wurtzite-structure GaN with 66.7% of its cation sites occupied by Sc (σ = 0, monodomain, single SQS configuration, Sc₃₂Ga₁₆N₄₈) was studied in r2SCAN+rVV10, where its clamped-ion piezoelectric constant e33 equals -0.27 C m⁻², its relaxed-ion minus clamped-ion piezoelectric constant e33 equals 5.33 C m⁻² and its elastic constant C33 without internal-strain relaxation equals 304 GPa.
wurtzite AlN with Mg on 25% of the cation sites and Ta on 12.5% of the cation sites ((0001) film at -3% biaxial strain, one quasi-random Al30Mg12Ta6N48 cell, single domain) was studied in r2SCAN+rVV10, where its clamped-ion piezoelectric constant e33 equals -0.62 C m⁻², its relaxed-ion minus clamped-ion piezoelectric constant e33 equals 1.88 C m⁻² and its elastic constant C33 without internal-strain relaxation equals 457 GPa.